Q: What does DFT (LDA) give for 3R-CuInO2 (shear strain of +2.4% between the [11-20] and [1-100] directions)?
A: The strain energy is 1.255 meV/atom and the shear stress σs is 1.246 GPa.

Q: What does PET-OMAD-S (machine-learned potential) give for MgZr3N in Pmmm ((100) plane strained biaxially by -2.4%)?
A: The strain energy is 13.94 meV/atom and the ⟨σ∥⟩ (tension positive) is -5.245 GPa.

Task: estimate the PET-MAD-S 1.6+D3(BJ) (machine-learned potential) result for Zr2PbGeS6Se2 in Cm ((100) plane strained biaxially by -0.5%).
Answer: strain energy 0.279 meV/atom and ⟨σ∥⟩ (tension positive) -0.389 GPa

Q: What does PET-OMat-S (machine-learned potential) give for TiCoGe in P-62m (-2.4% uniaxial strain along [11-20])?
A: The strain energy is 4.671 meV/atom and the uniaxial normal stress (compression negative) is -4.490 GPa.